Calculated properties

G0W0 with spin-orbit coupling gives Zn₂Ge₂AsP₃ (space group C2) a calculated band gap of 1.86 eV. r2SCAN gives CdInAlO4 (space group Imma) a volume of 12.1 Å³ per atom. r2SCAN predicts that Sc4FeAl3 (space group P4/mmm) has a spin polarisation of the current, negative for the minority spin of 25 %, a lowest plasma frequency of any direction of 2.70 eV, a highest plasma frequency of any direction of 3.57 eV, a resistivity times mean free path of 19.3 10⁻¹⁶ Ω m², a resistivity times mean free path, along the best axis of 16.4 10⁻¹⁶ Ω m² and a resistivity times mean free path, along the worst axis of 30.0 10⁻¹⁶ Ω m². r2SCAN gives a (101̄3)-oriented surface of Hf₄GaN₂ (space group P6₃/mmc) a surface energy of 2.02 J/m². r2SCAN predicts that Nᵢ in Mn₃C₂ (space group R3̄c) (remark: with one C atom pushed out of its site) has a volume that one added N atom takes up of 0.6 Å³. r2SCAN predicts that a (010)-oriented surface of Hf₃Ni₂Si₃ (space group Cmcm) (spin polarisation off) has a surface energy of 2.11 J/m². PBEsol gives a (111̄)-oriented surface of BiScO₄ (space group P2/c) a surface energy of 1.00 J/m². r2SCAN predicts that Sr₂InN (space group Cmcm) has a density of 4.83 g/cm³, an energy above competing phases of 18 meV/atom, a cohesive energy of 3.34 eV/atom and a states at Fermi level of 0.36 per eV per atom. r²SCAN+rVV10 predicts that the (211) surface of PdAg7 (space group Fm-3m) has a surface energy of 1.43 J/m². r2SCAN predicts that a (100)-oriented surface of MgSc₆S₈ (space group Fm3̄m) has a surface energy of 0.62 J/m². r²SCAN+rVV10 gives Sc₄GaS₃ (space group I4/mmm) a bulk modulus of 97 GPa. HSE06 predicts that zinc-blende beryllium oxide has a calculated band gap of 8.68 eV. As measured, BeO (P63mc) has a band gap of 10.6 eV. r2SCAN gives a (0001)-oriented surface of Ta₅N₆ (space group P6₃/mcm) a surface energy of 2.40 J/m². r²SCAN+rVV10 predicts that a (201)-oriented surface of Sb₂AsSe (space group Cm) has a surface energy of 0.24 J/m². r2SCAN gives a (100)-oriented surface of La₂Ru₃Ga₉ (space group Cmcm) a surface energy of 1.38 J/m². PBEsol gives SnB4O7 (space group Pmn21) a shear modulus of 120 GPa and a Young's modulus of 279 GPa. r2SCAN gives CrB-type YCo a volume of 20.9 Å³ per atom. r2SCAN gives the (110) surface of β-Mg2P2O7 (space group C2/m) a surface energy of 0.59 J/m². r²SCAN+rVV10 gives KTl₂CuO₂ (space group Pnnm) a formation energy of -0.85 eV per atom. r2SCAN predicts that TmFeAl (space group Amm2) has a root-mean-square Fermi velocity of 2.56 10⁵ m/s, a plasma frequency along a of 1.74 eV, a plasma frequency along b of 2.57 eV and a plasma frequency along c of 2.45 eV. r²SCAN+rVV10 gives a (101̄2)-oriented surface of Sc₅As₄Te (space group P6₃/mmc) a surface energy of 1.37 J/m². r²SCAN+rVV10 gives a (010)-oriented surface of Na₅BaI₇ (space group Cmcm) a surface energy of 0.29 J/m². r2SCAN gives Mg₂In (space group P6̄2m) a density of 4.02 g/cm³, an energy above competing phases of -7 meV/atom, a cohesive energy of 2.07 eV/atom and a states at Fermi level of 0.32 per eV per atom. r2SCAN predicts that a (0001)-oriented surface of Tc₃Fe₂Si₃ (space group P6₃/mcm) has a surface energy of 2.29 J/m².